DFT results

Compound & Symmetry & Theory & Computed band gap E$_g$ [eV] \\
\hline
LiRhSe2 & R-3m & HSEsol & 1.47 \\
Ti$_4$TaPd$_3$ & #123 & HISS & 0.00 \\